Calculated properties

Task: estimate the DFT (r2SCAN) result for Li4Ag4Al [I4/mmm].
Answer: resistivity times mean free path along worst axis 13.5 ×10⁻¹⁶ Ω m²

Task: estimate the DFT (r2SCAN) result for Al₃AgY₃Si₂ [#189].
Answer: resistivity times mean free path along worst axis 33.8 ×10⁻¹⁶ Ω m²

Q: What does DFT (r2SCAN) give for AuRhMg₄La₂ [#38]?
A: The resistivity times mean free path along worst axis is 39.5 ×10⁻¹⁶ Ω m².

Task: estimate the DFT (r2SCAN) result for Al₂Au₈Pd [#12].
Answer: resistivity times mean free path along worst axis 13.4 ×10⁻¹⁶ Ω m²

Q: What does DFT (r2SCAN) give for SnCr₄GeN₂ [#187]?
A: The resistivity times mean free path along worst axis is 118 ×10⁻¹⁶ Ω m².

Q: What does r2SCAN+rVV10 give for TiTaTe4 [C2/m]?
A: The resistivity times mean free path along worst axis is 100 ×10⁻¹⁶ Ω m².

Task: estimate the DFT (r2SCAN) result for Zn₂SrGe₂ [#139].
Answer: resistivity times mean free path along worst axis 41.0 ×10⁻¹⁶ Ω m²

Task: estimate the DFT (r2SCAN) result for Ni₄YCaP₄ [#123].
Answer: resistivity times mean free path along worst axis 14.7 ×10⁻¹⁶ Ω m²

Task: estimate the DFT (r2SCAN) result for NiPd3Sn6 [P21/c].
Answer: resistivity times mean free path along worst axis 24.6 ×10⁻¹⁶ Ω m²

Q: What does DFT (r2SCAN) give for MgNi5As3 [Cmcm]?
A: The resistivity times mean free path along worst axis is 28.8 ×10⁻¹⁶ Ω m².

Task: estimate the DFT (r2SCAN) result for CaNi2Ge2 [I4/mmm].
Answer: resistivity times mean free path along worst axis 11.6 ×10⁻¹⁶ Ω m²

Q: What does DFT (r2SCAN) give for Mg6IrAg5 [Immm]?
A: The resistivity times mean free path along worst axis is 15.2 ×10⁻¹⁶ Ω m².

Q: What does DFT (r2SCAN) give for Sn₂InMg₂ [#127]?
A: The resistivity times mean free path along worst axis is 21.7 ×10⁻¹⁶ Ω m².

Task: estimate the DFT (r2SCAN) result for Ga₁₁In₃ [#71].
Answer: resistivity times mean free path along worst axis 14.0 ×10⁻¹⁶ Ω m²

Task: estimate the DFT (r2SCAN) result for RhNi₆W [#139].
Answer: resistivity times mean free path along worst axis 12.1 ×10⁻¹⁶ Ω m² and spin polarisation of current 24 %

Q: What does DFT (r2SCAN) give for PdNiCo [#107]?
A: The resistivity times mean free path along worst axis is 13.5 ×10⁻¹⁶ Ω m² and the spin polarisation of current is 49 %.